When Ir on Ru's site at the coherent twin boundary on (10-11) in Ru (P63/mmc) is calculated with PBEsol on r²SCAN geometries (remark: not checked against measurements), the segregation energy (on the tighter site in the fault plane, negative if bound) is 0.004 eV and the segregation energy (on the lowest site near the fault, negative if bound) is -0.003 eV.